Formula; Symmetry; Case; Functional; Remark; Result
Ba₂TmNbO₆; #225; point defect N_O; hybrid DFT (HSE06); "further charges may be stable; 4f levels left out"; "(3+/2+) triple donor level above the valence band 1.01 eV; (3+/2+) triple donor level below the conduction band 3.49 eV; (2+/+) double donor level above the valence band 1.68 eV; (2+/+) double donor level below the conduction band 2.82 eV; (+/-) transition level above the valence band 1.69 eV; (+/-) transition level below the conduction band 2.80 eV"
α-PbO2-type germanium dioxide; -; point defect N_O; hybrid DFT (HSE06); -; "(3+/2+) triple donor level above the valence band 0.07 eV; (3+/2+) triple donor level below the conduction band 3.91 eV; (2+/+) double donor level above the valence band 0.98 eV; (2+/+) double donor level below the conduction band 3.00 eV; (+/0) donor level above the valence band 1.19 eV; (+/0) donor level below the conduction band 2.79 eV"
sinoite (disilicon dinitride oxide); -; point defect Ru_Si; r²SCAN with HSE06 band edges; -; "(2+/+) double donor level above the valence band 0.22 eV; (2+/+) double donor level below the conduction band 6.38 eV; (+/0) donor level above the valence band 1.76 eV; (+/0) donor level below the conduction band 4.84 eV; (0/-) acceptor level above the valence band 3.75 eV; (0/-) acceptor level below the conduction band 2.85 eV"
La₄Bi₂O₉; #1; point defect Pb_Bi, site at 0.62 0.08 0.32, multiplicity 1, Wyckoff letter a; hybrid DFT (HSE06); further charges may be stable; "(0/-) acceptor level above the valence band 0.79 eV; (0/-) acceptor level below the conduction band 2.82 eV"
LaCuHf₂N₄; #63; vanadium atom occupying a Hf lattice site; hybrid DFT (HSE06); -; "(+/0) donor level above the valence band 0.21 eV; (+/0) donor level below the conduction band 0.80 eV"
Li₃TlTiS₄; #215; point defect Sᵢ; r²SCAN+rVV10 with HSE06 band edges; -; "(2+/+) double donor level above the valence band 0.55 eV; (2+/+) double donor level below the conduction band 3.06 eV; (+/0) donor level above the valence band 0.60 eV; (+/0) donor level below the conduction band 3.00 eV; (0/2-) transition level above the valence band 2.84 eV; (0/2-) transition level below the conduction band 0.76 eV"
RbYS2; R-3m; S vacancy; hybrid DFT (HSE06); further charges may be stable; "(2+/+) double donor level above the valence band 1.90 eV; (2+/+) double donor level below the conduction band 1.37 eV; (+/0) donor level above the valence band 2.88 eV; (+/0) donor level below the conduction band 0.39 eV"
Mg₃WN₄; #31; point defect Co_Mg, 4b (0.25, 0.33, 0.5); r²SCAN with HSE06 band edges; -; "(-/2-) double acceptor level above the valence band 4.78 eV; (-/2-) double acceptor level below the conduction band 0.05 eV"